Computed values

* InGa5As6 [P3m1], -3% uniaxial strain along [0001]: DFT (PBEsol) volume per atom 23.1 Å³/atom